DFT (PBEsol) run on ilmenite CdSnO3 (R-3), Rh substituting for Sn, 1 in 8 finished: net spin moment of the cell = 1 μB, largest spin moment on one atom = 0.511 μB
DFT (PBEsol) run on cotunnite HfO2 (Pnma), W substituting for Hf, 1 in 8 finished: net spin moment of the cell = 2 μB, largest spin moment on one atom = 0.935 μB
r2SCAN meta-GGA run on Ruddlesden-Popper ZrBa₂O₄ (I4/mmm, No. 139), Gd_{Zr} center, 1-in-5 replacement finished: net spin moment of the cell = 6 μB, largest spin moment on one atom = 6.659 μB
r2SCAN meta-GGA run on delafossite CuScO₂ (R3̄m, No. 166), As_{O} center, x_As = 12.5% finished: net spin moment of the cell = 1 μB, largest spin moment on one atom = 0.211 μB
DFT (PBEsol) run on wurtzite InAs (P6₃mc, No. 186), Cr_{In} center, 1-in-18 replacement (remark: doubtful: the moment doesn't fit the electron count, so bands are partly filled on this k-mesh) finished: net spin moment of the cell = 2.75 μB, largest spin moment on one atom = 2.725 μB
rVV10 run on orthorhombic Sc₂S₂BrI (Pmm2, No. 25), Te_{Br} center, 1-in-4 replacement finished: net spin moment of the cell = 1 μB, largest spin moment on one atom = 0.470 μB
DFT (PBEsol) run on rhombohedral Al₃CrZn₂O₈ (R3̄m, No. 166), neutral V_{Al} center, 28-atom host supercell finished: net spin moment of the cell = 3 μB, largest spin moment on one atom = 1.353 μB
HISS run on orthorhombic ZnHgCd₂Se₄ (Amm2, No. 38), neutral V_{Hg} center, 32-atom host supercell (remark: doubtful) finished: net spin moment of the cell = 2 μB
HSE06 hybrid DFT run on MoCuAl2 (P4/mmm), In substituting for Al, 6.25% In (remark: doubtful) finished: net spin moment of the cell = 6.028 μB
MS1 run on rhombohedral HgSrO₂ (R3̄m, No. 166), In_{Hg} center, 1-in-7 replacement finished: net spin moment of the cell = 0.999 μB, largest spin moment on one atom = 0.201 μB
TPSS run on ZnAl2Te4 (P-42m), In substituting for Zn, 1 in 4 finished: net spin moment of the cell = 0.901 μB, largest spin moment on one atom = 0.176 μB
r2SCAN meta-GGA run on Mn2CoAl (F-43m), Na substituting for Mn (next to 4 Co and 4 Mn), 1 in 16 (remark: doubtful: the moment doesn't fit the electron count, so bands are partly filled on this k-mesh) finished: net spin moment of the cell = 59.49 μB, largest spin moment on one atom = 3.666 μB
PBEsol+SOC run on cubic InAuNi₄ (F4̄3m, No. 216), neutral V_{Ni} center, 24-atom host supercell (remark: doubtful) finished: net spin moment of the cell = 2.491 μB
Hartree-Fock run on monoclinic RhInNa₂O₄ (P2/m, No. 10), Ca_{Na} center (site 1 of 2), 1-in-8 replacement finished: net spin moment of the cell = 1 μB, largest spin moment on one atom = 0.838 μB
DFT (PBEsol) run on monoclinic Mg₃S₂Se (Cc, No. 9), neutral V_{Mg} center (site 3 of 3), 48-atom host supercell (remark: doubtful: the cell isn't fully relaxed) finished: net spin moment of the cell = 2 μB, largest spin moment on one atom = 0.345 μB
r2SCAN meta-GGA run on Sr2HFCl2 (P-4m2), neutral Sr vacancy, 24-atom cell finished: net spin moment of the cell = 2 μB, largest spin moment on one atom = 0.806 μB
r2SCAN meta-GGA run on rhombohedral Bi₆TeO₁₂ (R3̄, No. 148), P_{O} center (next to 1 Te), 1-in-24 replacement finished: net spin moment of the cell = 1 μB, largest spin moment on one atom = 0.475 μB
EV93 run on rhombohedral TlRbI₂ (R3m, No. 160), Hg_{Tl} center, 1-in-7 replacement finished: net spin moment of the cell = 0.998 μB, largest spin moment on one atom = 0.358 μB
vdW-DF2 run on Li2HOCl (P4mm), neutral H vacancy, 40-atom cell finished: net spin moment of the cell = 1 μB, largest spin moment on one atom = 0.833 μB
v2-sregTM run on rhombohedral Sc₂S₃ (R3̄, No. 148), Ti_{Sc} center (site 1 of 3), 1-in-12 replacement finished: net spin moment of the cell = 1.003 μB, largest spin moment on one atom = 0.651 μB
r2SCAN meta-GGA run on triclinic SnVBaF₆ (P1, No. 1), neutral Snᵢ center, 27-atom host supercell finished: net spin moment of the cell = 9.001 μB, largest spin moment on one atom = 2.522 μB
DFT (PBEsol) run on ε-Al₈Fe₅, Os_{Fe} center (13-fold site), 1-in-10 replacement (remark: doubtful) finished: net spin moment of the cell = 14.27 μB
PBEsol+D3 run on Cd₂MgCl₆, neutral V_{Cl} center (next to 1 Cd and 2 Mg) in a sheet, 27-atom host supercell (remark: doubtful) finished: net spin moment of the cell = 0.000 μB, largest spin moment on one atom = 0.000 μB
DFT (PBEsol) run on lithium niobate-type ZnGeO₃, Fe_{Zn} center, 1-in-8 replacement (remark: doubtful: the moment doesn't fit the electron count, so bands are partly filled on this k-mesh) finished: net spin moment of the cell = 4.112 μB, largest spin moment on one atom = 3.485 μB